Simulation summary

## β-Si<sub>3</sub>N<sub>4</sub> (0001) with surface densities of 6.0 nm⁻² for NH<sub>2</sub> and 6.0 nm⁻² for NH, C atom (in a molecule with no bond to the surface; bonded to 3 H and C; one of 2 alike) of intact adsorbed Hf(MeCp)2Me(OMe), at a coverage of 0.67/nm²
r2SCAN on r2SCAN+rVV10 geometries results
Bader charge of C (ground state): 0.04 e
Bader charge of C (with the core hole, counting its charge): -1.13 e
adsorbate's gain of Bader electrons with the core hole (which overstates the charge transfer): 0.06
range of the initial-state C 1s shifts over the like atoms (highest less lowest): 0.13 eV

## Zr-doped wurtzite Al<sub>0.75</sub>Sc<sub>0.25</sub>N with Zr on 6.25% of cation sites and charge-compensating vacancies on 2.08% of cation sites, (0001) film, ε<sub>xx</sub> = ε<sub>yy</sub> = +1%, single SQS cell (Al<sub>32</sub>Sc<sub>12</sub>Zr<sub>3</sub>N<sub>48</sub>)
r²SCAN results
remark: the same calculation in HSE06 missed its lab check
calculated band gap (counting any defect levels): 2.76 eV

## diamond-cubic Ge, (P<sub>Ge</sub> + Bi<sub>Ge</sub>) complex, at the measured lattice, charge +1, spin 1/2, about Cs symmetry, nucleus: Ge with 3 Ge at 2.43 Å and 1 Bi at 2.70 Å, 4.48 Å from the atom with the most spin
DD-PBE0 on HSE06 geometries results
remark: this charge is never the stable one; rough, as it's sensitive to the k-mesh; the isotropic part lacks core polarization
isotropic ⁷³Ge hyperfine coupling a: -0.79 MHz
axial ⁷³Ge hyperfine coupling b (A∥ = a + 2b): -2.85 MHz

## wurtzite BeO, (H<sub>i</sub> + Li<sub>Be</sub>) complex, global-minimum configuration found for each charge state
HSE06 results
remark: the pair may not be bound; not checked against measurements
transition level above valence band (0/-2): 6.33 eV
pressure coefficient of the transition level's height above the valence band (0/-2): 18 meV/GPa
pressure coefficient of the transition level's depth below the conduction band (0/-2): 32 meV/GPa

## hydroxylated monoclinic HfO<sub>2</sub>(-111) slab carrying 2.3 bridging and 2.3 terminal OH groups per square nanometer, band of the bend of OH bonded to two Hf (the higher in wavenumber of 2 such; 2 modes per cell) at the reacting site after the step O-H* + MoOCl4 → O-MoOCl3* + HCl, in-plane cell area of 1.3 nm²
r2SCAN+rVV10 results
remark: such values missed their lab check in r2SCAN+rVV10; other bonds also changed, which the equation doesn't show; the product may have lower forms
harmonic wavenumber of the band's lowest mode: 967 cm-1
harmonic wavenumber of the band's highest mode: 984 cm-1

## La<sub>2</sub>O<sub>3</sub> (amorphous), reaction La-O + NH3 → La-NH2 + H-O of one molecule with one La-O bond, at one 3.6 Å bond picked for a low transition state and for a low product, with the attacked La bonded to 6 O, and the leaving O to 4 La at angles of 75°, 89°, 133° and 148° to the bond
r2SCAN on r2SCAN+rVV10 geometries results
remark: the same calculation in r2SCAN+rVV10 missed its lab check on reaction energies; a learned potential made the glass; other bonds change too; the search is unsure in glasses with a metal; the molecule falls apart with no barrier; the attacked bond doesn't fully break; counted from a lower form of the glass
reaction energy (from the free gas and the empty glass, negative if favourable): -0.63 eV

## reaction CH3* → CH2* + H* on Si-terminated NiSi2(111) precovered with 5.2 CH3 per nm², in-plane cell area 1.15 nm²
rev-vdW-DF2 results
C-H distance in the transition state (breaking bond): 1.71 Å
magnitude of the transition state's imaginary frequency (rigid slab): 688 cm-1
net Bader charge on the adsorbate in the transition state: -1.04 e
zero-point correction to the forward barrier: -0.15 eV

## sinoite (Si<sub>2</sub>N<sub>2</sub>O), Cu<sub>Si</sub>, total magnetic moment 1 μB for q = -2 and 0 μB for q = -3
r²SCAN results
mass-weighted displacement ΔQ between the charge states (-2/-3): 2.79 amu^½ Å
largest displacement of an atom between the charge states (-2/-3): 0.27 Å

## Cl-covered Si(110), neutral Pb atom on Si's site, 1.25 nm² cell
RPBE//r2SCAN+rVV10 results
remark: r2SCAN+rVV10 missed its lab check; includes the strain of a crowded layer
segregation energy from the sixth atomic layer to the top atomic layer (negative if favourable): 0.17 eV
segregation energy from the sixth atomic layer to the second atomic layer (negative if favourable): -0.10 eV
segregation energy from the sixth atomic layer to the third atomic layer (negative if favourable): -0.06 eV
segregation energy from the sixth atomic layer to the fourth atomic layer (negative if favourable): -0.04 eV

## N1 V2 in P-31m, Mn<sub>i</sub>
optB86b-vdW on r2SCAN geometries results
remark: not checked against measurements
solution energy (against bulk Mn): 3.55 eV

## CH<sub>3</sub>OH(ads) → CH<sub>2</sub>OH(ads) + H(ads) on Rh(211) at a CH<sub>2</sub>CHCH<sub>2</sub> precoverage of 2.8 nm⁻², in-plane cell area 1.07 nm²
r2SCAN+rVV10//rev-vdW-DF2 results
remark: the same calculation in rev-vdW-DF2 missed its lab check on clean surfaces' barriers; the slab's lower magnetic state isn't used
activation barrier from the adsorbed reactant: 0.69 eV
reverse activation barrier from the separately adsorbed products: 0.81 eV
energy of the transition state less that on the clean surface, both relative to the gas: 0.46 eV

## second intermediate of the SiF<sub>3</sub>–OSi(OH)<sub>3</sub> cluster (modelling SiO<sub>2</sub>) during hydrolytic cleavage of its Si–O bond in water, 4 further explicit waters, in pure water, associative path; at this point: adduct
B3LYP-D4/C-PCM results
Si-O distance (bond to the leaving group): 1.644 Å

## CoCl2(10-14) with one added CoCl2 unit, reaction Co(NMe3)2* + 2 Cl* → CoCl2(NMe3)2(g) at the added Co atom (originally bonded to 4 Cl), 1.49 nm² cell
ωB97M-V//r2SCAN+rVV10 results
remark: not checked against measurements
desorption energy of the etch product: 1.51 eV

## Cd1 Mg3 Te4 in P-43m, Pb<sub>Cd</sub>, atomically ordered alloy
G₀W₀@r2SCAN + r2SCAN+rVV10 relaxation energies results
remark: spin-orbit coupling matters here, and is left out; a charge may not be stable; the host's gap may be too narrow; not converged with the cell's size; not checked against measurements
transition level above valence band (+2/+1): 0.43 eV

## aqueous cleavage of the Si-B bond of Si(OH)3-BH3⁻ (a cluster model of boron-doped silicon) by F⁻, 3 additional explicit water molecules, 1 M etchant, direct pathway without an adduct, not the lowest path found
DLPNO-CCSD(T)/CBS//B3LYP-D4 plus ωB97M-V/SMD solvation results
remark: this method missed its lab check; continuum solvation is poor at so high a charge
Gibbs energy barrier at 25 °C (largest rise from the reactants or any minimum reached first): 157.3 kJ/mol

## 4H-SiC in P6<sub>3</sub>mc, K<sub>C</sub>, 4H polytype, hexagonal carbon site, q = +1, 2 unpaired spins, without phonon-carrier scattering, defect density 1e20 cm⁻³
r2SCAN + T-matrix and Boltzmann transport results
remark: this method missed its lab check on dopants that give free carriers; the defect's scattering is probably a little low; leaves out scattering by the defect's spin or reorientation
lattice thermal conductivity at 300 K (perpendicular to c): 181 W/(m K)
lattice thermal conductivity at 300 K (along c): 157 W/(m K)